| compound | space group | system | theory | remark | calculated smallest direct gap [eV] | lab value |
|---|---|---|---|---|---|---|
| Ba3NP | P63/mmc | - | HSE06 | - | 1.552 | - |
| Sr₃GeO₅ | P4̄3m | constrained to the Ba₃GeO₅ lattice | rVV10 | - | 1.640 | - |
| Ca₂AgGaTe₄ | I4̄2m | - | HSE06 | - | 2.191 | - |
| ordered Mg₀.₆Zn₀.₄S | R3̄m | - | HSE06 | - | 2.942 | - |
| LiAgB₂Se₄ | I4̄ | constrained to the LiAgB₂S₄ lattice | HSE06 | - | 2.827 | - |
| YPb₂BiO₆ | C2/m | - | r²SCAN | - | 2.049 | - |
| rock-salt ZnS | Fm-3m | - | r²SCAN | doubtful: the gap is so narrow that the bands may be crossed or inverted | 2.819 | ZnS (sphalerite, F-43m): band gap = 3.6 eV (at Γ) |
| Ga5AlAs4Sb2 | P3m1 | - | CAM-B3LYP | - | 2.896 | - |